Calculated properties

Crystal; System; Theory; Remark; Substitutional W energy relative to the most stable W site there [eV]; Energy of the W–vacancy pair on the Cu lattice sites above the W ground-state configuration there [eV]; Relative energy of the W interstitial or interstitialcy, referenced to the most stable W state there [eV]
W diffusion along the coincidence interface of Cu(111) with β-Si3N4(0001); matched at 9:1 surface cells, rotated by 0°, Si3N4 strained by -0.3% and -0.3%; RPBE; "the same calculation in r2SCAN missed its lab check; an idealized interface"; 0.00; 0.48; 0.24